First-principles data

We ran rSCAN on CsCl-type cobalt monosilicide (Pm-3m) (under biaxial strain of -0.75% in the (001) plane) and found that its calculated band gap is 0.0 eV.

We ran rev-vdW-DF2 on Sc$_2$SiTe (R-3m) and found that its calculated band gap is 0.0 eV.

When magnesium oxide (Fm-3m) is calculated with CAM-B3LYP, the calculated band gap is 10.0 eV. Experimentally, MgO (Fm-3m) has a band gap of 7.8 eV (rock-salt, approximate).

When ordered Sn$_{0.1}$Ge$_{0.3}$Si$_{0.6}$ (R3m) (under biaxial strain of +1.2% in the (0001) plane) is calculated with AM05 (remark: doubtful: the gap is so narrow that the bands may be crossed or inverted), the calculated band gap is 0.1 eV.

We ran r²SCAN on TaW$_3$CN$_3$ (Pmm2) (with the lattice vectors of VW$_3$CN$_3$) and found that its calculated band gap is 0.0 eV.

When TaNb$_2$TiC$_4$ (P3m1) is calculated with HSE06, the calculated band gap is 0.0 eV.

When HfMo$_2$Si$_2$C$_5$ (P3m1) (with the lattice vectors of TiMo$_2$Si$_2$C$_5$) is calculated with vdW-DF3-opt2, the calculated band gap is 0.0 eV.

When InGa$_2$AlAs$_4$ (P-42m) is calculated with HSE06, the calculated band gap is 1.3 eV.

We ran r2SCAN+rVV10 on LiHgBr$_3$ (C2/m) (under biaxial strain of +0.5% in the (001) plane) and found that its calculated band gap is 2.3 eV.

When K$_2$MgZnF$_6$ (Fm-3m) is calculated with HSE06, the calculated band gap is 8.2 eV.

When SrLa2Te2F4 (I4/mmm) is calculated with PBEsol, the calculated band gap is 0.6 eV.

When InAl$_3$P$_3$Sb (P3m1) is calculated with r2SCANh, the calculated band gap is 1.2 eV.

When PbBrI (R-3m) (pressure: 1 GPa) is calculated with HISS, the calculated band gap is 3.0 eV.

When SrZnCdF6 (P312) (-1% biaxial strain in the (0001) plane) is calculated with mBEEF, the calculated band gap is 5.0 eV.

We ran AM05 on Mg$_2$Ga$_3$AlO$_8$ (R3m) (under biaxial strain of -1.5% in the (0001) plane) and found that its calculated band gap is 3.4 eV.

When PbZn2Te3 (Imm2) (on the lattice of HgZn2Te3) is calculated with PBEsol, the calculated band gap is 0.5 eV.

When VSnO$_4$ (I4$_1$md) is calculated with HSE06, the calculated band gap is 2.6 eV.

When MgAl$_2$GeN$_4$ (I-42m) (under biaxial strain of +3% in the (100) plane) is calculated with MN15, the calculated band gap is 5.8 eV.

We ran r2SCAN+D3(BJ) on K2NiF4-type Ba$_2$ZrO$_4$ (pressure: 6 GPa) and found that its calculated band gap is 3.6 eV.

We ran r²SCAN on Ta$_2$Nb$_3$Mn (R-3m) and found that its calculated band gap is 0.0 eV.

When GaB$_4$P$_5$ (R3m) is calculated with AM05, the calculated band gap is 0.0 eV.

When lead(IV) sulfide (I4/mcm) is calculated with r²SCAN, the calculated band gap is 0.3 eV.

We ran HSE06 on orthorhombic zinc silicon nitride (+1% biaxial strain in (001), no Poisson relaxation) and found that its calculated band gap is 4.7 eV.

We ran HSE06 on SrPdF6 (Fm-3m) and found that its calculated band gap is 4.5 eV.